First-principles data

[MACE-MPA-0+D3(BJ) (machine-learned potential)] K2H4PN (Pm): frequency of the highest optical mode at Γ in the computed cell = 3316 cm^-1
[PET-MAD-S 1.6+D3(BJ) (machine-learned potential)] Ti3F6Br5Cl (C2): frequency of the highest optical mode at Γ in the computed cell = 568.1 cm^-1
[MACE-MPA-0 (machine-learned potential)] MgGeO3 (C2/m): frequency of the highest optical mode at Γ in the computed cell = 768.6 cm^-1
[GFN1-xTB (tight binding)] Si5Ge3 (P-43m): frequency of the highest optical mode at Γ in the computed cell = 411.4 cm^-1, mixing energy relative to Ge and Si in the Fd-3m structure = -67.07 meV/atom
[DFT-PBEsol] Ga6TeSe2S3, isolated sheet: frequency of the highest optical mode at Γ in the computed cell = 336.2 cm^-1
[DFT-PBEsol] Ga2PAs (Pmc21): frequency of the highest optical mode at Γ in the computed cell = 361.4 cm^-1
[PET-OMat-S (machine-learned potential)] Al4P3Sb (Cm): frequency of the highest optical mode at Γ in the computed cell = 424.8 cm^-1
[DFT (r2SCAN)] tin lead selenide Sn3PbSe4 (Pm-3m): frequency of the highest optical mode at Γ in the computed cell = 97.58 cm^-1, alloy formation enthalpy from the Fm-3m parent compounds PbSe and SnSe = 6.205 meV/atom
[DFT (r2SCAN)] Li8SO3 (Pm-3m): frequency of the highest optical mode at Γ in the computed cell = 749.0 cm^-1
[DFT-PBEsol] Cs2InAlBr4Cl2 (I4/mmm): frequency of the highest optical mode at Γ in the computed cell = 351.6 cm^-1
[SevenNet-0 (machine-learned potential)] Ga5Al3N3Sb3As2 (P3m1): frequency of the highest optical mode at Γ in the computed cell = 578.8 cm^-1
[MACE-MPA-0 (machine-learned potential)] strontium calcium zirconium oxide SrCaZr2O6 (I-42m): frequency of the highest optical mode at Γ in the computed cell = 771.9 cm^-1